DFT results

| compound | space group | theory | result |
|---|---|---|---|
| C3Si3Ti2V4 | C2/c | r2SCAN | colour CIELAB (L*) 74; colour CIELAB (a*) -2; colour CIELAB (b*) 5; colour CIELAB (C*) 6 |
| GeMg5Sc6 | Cmmm | r2SCAN | elastic constant (C44) 61.5 GPa; elastic constant (C55) 59.3 GPa; elastic constant (C66) 10.9 GPa |